First-principles data

Within PET-OMat-S (machine-learned potential), CrPt₂CoO₄ in P1̄ (ε_biax = +2.4% in the (010) plane) is found to have an atomic volume of 11 Å³ per atom.

Within MACE-MPA-0 (machine-learned potential), Mn₂Fe₅ in R3̄m (+4.5% strain applied along the [0001] axis) is found to have an atomic volume of 11 Å³ per atom.

Ge2TeS in P4/mmm was studied in PBE, where its atomic volume equals 24 Å³ per atom.

BiSbTe₃ in R3m (uniaxial [11̄00] strain of +1.5%, laterally clamped) was studied in PBE+D3(BJ), where its strain energy per atom equals 1.728 meV per atom and its stress along the uniaxial loading direction (positive for tension) equals 1.121 GPa.

Cu₂Au₂TeSe in Amm2 was studied in PBE, where its atomic volume equals 23 Å³ per atom.

Within r2SCAN+rVV10, MoReTe₄ in R3m is found to have an electronic DOS in a window of about ±0.2 eV centered on the Fermi energy of 0.674 states/eV per atom.

Within CHGNet 0.3.0 (machine-learned potential), zirconium nitride in P6₃/mmc (+1.5% strain applied along the [112̄0] axis) is found to have a strain energy per atom of 1.348 meV per atom and a stress along the uniaxial loading direction (positive for tension) of 2.293 GPa.

Within PBEsol, BaSrZr2O6 in Amm2 is found to have an E − E(Pmm2 ordering) of -3.530 meV per atom.

Within MACE-MPA-0 (machine-learned potential), Heusler TmAg₂In is found to have an enthalpy of formation of -0.4 eV atom⁻¹.

Mn₆FePd in Pm3̄ was studied in PBE (remark: not the ground state; doubtful: the average over energy may be far from the value at the Fermi level itself, and can even change the other way), where its electronic DOS in a window of about ±0.2 eV centered on the Fermi energy equals 1.385 states/eV per atom.

Within PBE, orthorhombic nickel germanide is found to have an electronic DOS in a window of about ±0.2 eV centered on the Fermi energy of 0.325 states/eV per atom.

Fe3Cu5 in P4mm was studied in MACE-MPA-0 (machine-learned potential), where its enthalpy of formation equals 0.1 eV atom⁻¹.